Calculated properties

## Np3AmO8 in R-3m
r2SCAN meta-GGA results
E_form: -3.56 eV/atom

## triclinic C₃₀H₁₈O₆ in P1̄
r2SCAN+rVV10 results
E_form: -0.06 eV/atom

## triclinic TlTi₂Cl₈ in P1̄
r2SCAN+U+rVV10 results
E_form: -1.59 eV/atom

## orthorhombic Fr₂ZrSe₃ in Cmcm
r2SCAN+rVV10 results
E_form: -1.60 eV/atom

## tetragonal ScZr₂TaO in P4/mmm
r2SCAN meta-GGA results
E_form: -1.17 eV/atom

## WRh5Pt2 in I4/mmm
r2SCAN meta-GGA results
E_form: -0.21 eV/atom

## tetragonal TlOsO₄ in I4₁/a
r2SCAN meta-GGA results
E_form: -1.02 eV/atom

## monoclinic Nb₂SeBr₃ in C2/m
r2SCAN+rVV10 results
E_form: -1.07 eV/atom

## MgRhIn4 in I4/mcm
r2SCAN meta-GGA results
E_form: -0.30 eV/atom

## tetragonal La₂Rh₃AuSb₄ in P4̄m2
r2SCAN meta-GGA results
E_form: -0.88 eV/atom

## tetragonal Ba₂GaBi₅ in I4mm
r2SCAN+rVV10 results
E_form: -0.52 eV/atom

## C24H20BCs in I-42m
r2SCAN+rVV10 results
E_form: -0.04 eV/atom

## tetragonal Cs₃Li₂GaMo₄O₁₆ in I4̄2d
r2SCAN meta-GGA results
E_form: -2.26 eV/atom

## orthorhombic CoPt₂Zn in Pmmm
r2SCAN meta-GGA results
E_form: -0.36 eV/atom

## Pd7SnP2Te2 in I4/mmm
r2SCAN meta-GGA results
E_form: -0.45 eV/atom

## tetragonal LaCo₂SnSb in P4/nmm
r2SCAN meta-GGA results
E_form: -0.42 eV/atom